Simulation summary

a 6-layer MoS₂ with stacking sequence AbA-BcB-AbA-BcB-CaC-BcB (site order: bottom to top, uppercase = anion) was studied in LDA (remark: not checked against measurements), where its change in average atomic-site electrostatic potential from layer 1 to layer 2 (numbered from the bottom up) equals -66.7 mV, its change in average atomic-site electrostatic potential from layer 2 to layer 3 (numbered from the bottom up) equals 78.3 mV, its change in average atomic-site electrostatic potential from layer 3 to layer 4 (numbered from the bottom up) equals -80.8 mV, its change in average atomic-site electrostatic potential from layer 4 to layer 5 (numbered from the bottom up) equals -79.8 mV and its change in average atomic-site electrostatic potential from layer 5 to layer 6 (numbered from the bottom up) equals 66.6 mV.
Within LDA, 6L WS₂ with AbA-BcB-CaC-AbA-BcB-AbA stacking (site order: bottom to top, uppercase = anion) (remark: not checked against measurements) is found to have a change in average atomic-site electrostatic potential from layer 1 to layer 2 (numbered from the bottom up) of -67.1 mV, a change in average atomic-site electrostatic potential from layer 2 to layer 3 (numbered from the bottom up) of -79.0 mV, a change in average atomic-site electrostatic potential from layer 3 to layer 4 (numbered from the bottom up) of -78.7 mV, a change in average atomic-site electrostatic potential from layer 4 to layer 5 (numbered from the bottom up) of -77.5 mV and a change in average atomic-site electrostatic potential from layer 5 to layer 6 (numbered from the bottom up) of 65.9 mV.
a 6-layer stack of BN in Ab Bc Ab Ca Ab Bc stacking (sites lettered from the bottom, anions in capitals) was studied in LDA (remark: not checked against measurements), where its change in average atomic-site electrostatic potential from layer 1 to layer 2 (numbered from the bottom up) equals 157.5 mV, its change in average atomic-site electrostatic potential from layer 2 to layer 3 (numbered from the bottom up) equals -141.6 mV, its change in average atomic-site electrostatic potential from layer 3 to layer 4 (numbered from the bottom up) equals -142.8 mV, its change in average atomic-site electrostatic potential from layer 4 to layer 5 (numbered from the bottom up) equals 142.8 mV and its change in average atomic-site electrostatic potential from layer 5 to layer 6 (numbered from the bottom up) equals 131.3 mV.
5-layer MoSe₂ film, AbA–CaC–BcB–CaC–AbA stacked from the bottom (site order: bottom to top, uppercase = anion) was studied in HSE06 on r2SCAN+rVV10 geometries (remark: not checked against measurements), where its change in average atomic-site electrostatic potential from layer 1 to layer 2 (numbered from the bottom up) equals 54.4 mV, its change in average atomic-site electrostatic potential from layer 2 to layer 3 (numbered from the bottom up) equals 46.7 mV, its change in average atomic-site electrostatic potential from layer 3 to layer 4 (numbered from the bottom up) equals -46.7 mV and its change in average atomic-site electrostatic potential from layer 4 to layer 5 (numbered from the bottom up) equals -54.4 mV.